Computed values

## LuYO<sub>2</sub>F<sub>2</sub> [R3m]
an estimate of Ce³⁺'s light (r2SCAN+U ΔSCF and a learned potential's force constants, scaled to measurement) results
predicted energy of the 5d–4f luminescence of Ce³⁺: 3.20 eV

## CrMo<sub>31</sub>O<sub>48</sub> [R3]
r2SCAN+U results
theoretical density: 6.59 g/cm³
energy relative to the most stable decomposition products: 3 meV per atom

## CsSb<sub>2</sub>O<sub>4</sub>(PO<sub>4</sub>) [C2/m], neutral Sb-site vacancy
r2SCAN+rVV10 results
change in total supercell magnetisation on introducing a vacancy: 1 Bohr magnetons

## 2H-MoS<sub>2</sub> [P6<sub>3</sub>/mmc]
G0W0 with spin-orbit coupling results
calculated bandgap: 1.40 eV

## ZnH<sub>2</sub>C<sub>4</sub>O<sub>4</sub> [C2/c], Cu on the Zn site
the study of a defect (r2SCAN, along one configuration coordinate) results
defect luminescence FWHM at room temperature: 0.53 eV
HR factor of the defect: 7.4

## Sr5Sn2Bi [I4/mcm]
DFT (r2SCAN) results
remark: the magnetic order is undecided
maximum local magnetic moment: 0.05 Bohr magnetons
saturation magnetization: 0.04 T
abs(P(E<sub>F</sub>)): 44 %

## BiRhTe [P2<sub>1</sub>3]
hybrid DFT (HSE06) results
calculated smallest direct gap: 0.63 eV
calculated band-gap energy (incl. SOC): 0.29 eV

## Sr<sub>3</sub>Ga<sub>3</sub>TaSi<sub>2</sub>O<sub>14</sub> [P321], neutral O-site vacancy, O-rich conditions
DFT (r2SCAN) results
E<sub>f</sub>: 5.01 eV

## CoAl3O6 [R3]
hybrid DFT (HSE06) results
ΔE<sub>f</sub>: -2.68 eV per atom

## Heusler ScCu<sub>2</sub>Ga [Fm-3m]
DFT (PBEsol) results
theoretical density: 7.09 g/cm³
energy relative to the most stable decomposition products: 8 meV per atom
total density of states (TDOS) at E<sub>F</sub>: 0.34 per eV per atom

## MgZn<sub>7</sub>O<sub>8</sub> [Cm]
HSEsol results
theoretical density: 5.47 g/cm³
energy relative to the most stable decomposition products: 13 meV per atom

## Ca<sub>27</sub>(SeO)(O<sub>2</sub>)<sub>26</sub> [I4mm], start: r²SCAN
GW (G0W0 from r2SCAN) results
calculated bandgap: 4.87 eV